First-principles data

We ran DFT-HSE06 on the silver copper fluoride Ag$_{3}$CuF$_{6}$ (P2$_{1}$/c) and found that its calculated electronic band gap is 1.60 eV.

When Mo2Fe3Si (P63/mmc) (double counting: fixed, bands: r2scan, kelvin: 600) is calculated with r2SCAN+DMFT at 600 K with a fixed double counting, paramagnetic, the charge gap of the paramagnetic DMFT solution is 0.0 eV.

We ran DFT-r2SCAN on the (110) surface of iron palladium silicide FePdSi (Pnma) and found that its surface energy per unit area is 1.63 J/m².

We ran r2SCAN+rVV10 on Mg2SiO4 (Fd-3m) and found that its total magnetic moment per atom is 0.00 μ_B/atom.

We ran DFT-HSE06 on the lithium zirconium oxide Li$_{7}$Zr$_{2}$O$_{9}$ (Cm) and found that its calculated smallest direct band-gap energy E$_{g}$,dir is 4.53 eV.

When HfGeTe$_{3}$ (Pnma) is calculated with r2SCAN+rVV10, the total magnetic moment per atom is 0.00 μ_B/atom.

When intermetallic ZrMn$_{2}$Be$_{3}$ (0001) (P6/mmm) is calculated with DFT-r2SCAN, the surface energy per unit area is 2.02 J/m².

We ran r2SCAN+rVV10 on Al$_{5}$Sb$_{4}$P (I$\bar{4}$) and found that its total magnetic moment per atom is 0.00 μ_B/atom.